Calculations on F on N's site next to a vacancy of Ga in wurtzite GaN (space group P63mc) (charge +1, spin 1, about Cs symmetry) with DD-PBE0 on HSE06 geometries (remark: the ground state is unsure) yield a combined contribution of all fluorine atoms to the net spin magnetisation of 0.00 electrons, a combined contribution of all gallium atoms to the net spin magnetisation of -0.02 electrons and a combined contribution of all nitrogen atoms to the net spin magnetisation of 2.02 electrons.
Calculations on wurtzite-structure GaN with 12.5% anion-site occupancy by oxygen and 4.17% charge-compensating metal-site vacancies (Ga46N42O6 cell at its equilibrium lattice parameters) with PBEsol (remark: not checked against measurements) yield an ε11^S (static, ⊥ c) of 9.76 and a static dielectric constant along c at fixed strain of 11.10.
With ωB97M(2)//PBE0-D3(BJ), we obtain for the gas-phase reaction tmeda → CH3N(CH3)CHCH2 + HN(CH3)2 (tmeda: tetramethylethylenediamine) (remark: the same calculation in ωB97M-V missed its lab check on main-group barriers) an activation enthalpy ΔH‡ at 298 K, one step of 259.4 kJ/mol.
With HSE06, we obtain for an O atom (bonded to 2 Si at 1.61 Å with an angle of 131°; 5.0 Å into the amorphous SiO2 from the interface) in a stack of unstrained Si0.25Ge0.75(001) with an overlayer of SiO2 (remark: one small model of the interface; the alloy is an ordered stand-in) a ground-state intrinsic atomic orbital (IAO) charge on the oxygen atom of -0.93 e.
Calculations on an O atom (bonded to 1 In and 2 Ga; 3.21 Å from the defect) at an O vacancy (charge +2; the missing O was bonded to 2 In and 1 Ga; nearest metals In at 2.3 Å, Ga at 2.9 Å, In at 3.0 Å, Ga at 3.7 Å and Ga at 3.8 Å) in amorphous InGaZnO4 (a-InGaZnO4) with LAK on r2SCAN geometries (remark: such values missed their lab check; a learned potential made the glass) yield a NQCC C_Q for ¹⁷O of 4.45 MHz.
With scalar-relativistic r2SCAN, we obtain for an isolated system of one neutral sodium atom and one neutral barium atom (lowest unrestricted SCF solution located) a difference between the numbers of majority- and minority-spin electrons at 0.5 Å of 5, a difference between the numbers of majority- and minority-spin electrons at 0.6 Å of 1, a difference between the numbers of majority- and minority-spin electrons at 0.7 Å of 1, a difference between the numbers of majority- and minority-spin electrons at 0.8 Å of 1, a difference between the numbers of majority- and minority-spin electrons at 0.9 Å of 3 and a difference between the numbers of majority- and minority-spin electrons at 1 Å of 1.
With PBEsol ΔSCF on r2SCAN geometries, we obtain for a Ti atom (bonded to 1 O at 1.95 Å and 5 N at 2.01 to 2.33 Å; 2.4 Å from the defect's centre; in the electrode's outer plane) at an O vacancy (2.1 Å into the monoclinic HfO2(010) from the electrode's outer plane) in a stack of TiN(001)/m-HfO2(010)/TiN(001) stack with 7.5 extra O atoms per nm² (remark: atoms' shifts narrowly missed their lab check; one small model of the interface; includes a wider rearrangement of the stack) a Fermi-level-referenced Ti 2p3/2 binding energy (calibrated with one measured line) of 456.35 eV, a Ti 2p binding energy shift with respect to the average peak position within the electrode without the defect of 0.77 eV, a Ti 2p binding energy shift due to initial-state effects, relative to the line averaged over the electrode interior before the defect is introduced of 0.60 eV and a core-hole relaxation part of the Ti 2p chemical shift with respect to the average line inside the electrode in the pristine structure of 0.17 eV.
With r2SCAN+rVV10//rev-vdW-DF2, we obtain for SiF4(ads) on W(110) (remark: the same calculation in rev-vdW-DF2 missed its lab check) an adsorption energy ΔE_ads (exothermic negative) of -0.32 eV and a formation energy relative to HF(g), SiH4(g) and H2(g) of -5.86 eV.